We ran DFT (PBEsol) on Hf substituting for Nb (6-fold site) in LuAlNb2O8 (P1) (1 in 6) (remark: doubtful: it relaxed to a cell whose proportions differ from the given one's by over 8%) and found that its substitution energy is 0.6 eV.

We ran DFT-LDA on the (100) surface plane of K2NaNbSe4 (I-42m, No. 121) (slab thickness = 8.0 Å) (remark: doubtful: it includes the strain energy of another functional's geometry) and found that its surface energy is 0.3 J/m².

When NiAuSn6 (C2/m, No. 12) is calculated with MACE-MPA-0 (machine-learned potential), the volume is 27 Å³ per atom.

We ran DFT (PBEsol) on W6Mo (Fmmm, No. 69) and found that its density of states within about 0.4 eV of the Fermi level is 0.528 states/eV per atom, its shear modulus (Hill average) is 158.2 GPa, its Young's modulus (Hill average) is 407.0 GPa and its Poisson's ratio (Hill average) is 0.286.